{"compound": "O-deficient site (V_O) with 2 H added, close to the a-Al₂O₃/a-InGaZn₄O₇ interface", "system": "6.4 angstroms inside the InGaZn₄O₇ (amorphous) from interface 1", "method": "HSE06", "remark": "one site in one model; one charge is only metastable; the passivant doesn't stay bonded at the defect; a nearby site is lower; a lower state of another sort isn't counted; includes a wider rearrangement of the stack; this method missed its lab check", "+2/+1 trap level above the valence band edge of amorphous InGaZn₄O₇ [eV]": 3.82}